When Fe3Si4 in C2/m is calculated with r²SCAN, the maximum spin moment within an atomic sphere is 2.01 μB. We ran r²SCAN on TiRu6Si5 in Cmmm and found that its free-carrier plasma frequency is 2.58 eV, its root-mean-square Fermi velocity is 5.85 ×10⁵ m/s, its bulk resistivity × electron mean free path is 45.2 ×10⁻¹⁶ Ω m², its minimum plasma frequency is 2.02 eV, its largest principal plasma frequency is 2.97 eV and its resistivity scaling figure of merit ρλ for the best axis is 36.6 ×10⁻¹⁶ Ω m².